According to r2SCAN, the (11-23) ruthenium grain boundary containing an interstitial sulfur impurity in cavity 2 has a ΔE_seg per defect of -2.34 eV, a grain-boundary energy γ_GB of 0.51 J/m^2, a grain-boundary free volume of 0.610 Å and a grain boundary specific resistivity of 0.7113 fΩ m².

At the PET-MAD (a learned potential) level, N hopping along Ge(for Si⁰)-Si¹⁺-S(for O) at a Si(111)/SiO2 interface, model A (entry 19: Si-Si 2.30 Å, Si-O-Si 135°) shows a defect formation energy relative to the atom in c-Si of -1.16 eV and a migration barrier height ΔE_m of 2.29 eV.